Simulation summary

| Crystal | Space group | Method | ΔHf [eV/atom] |
|---|---|---|---|
| trigonal Ba₂Sc₃GaO₈ | No. 143 | r²SCAN | -3.1 |
| triclinic In₂AlGaP₂As₂ | No. 1 | r²SCAN | -0.5 |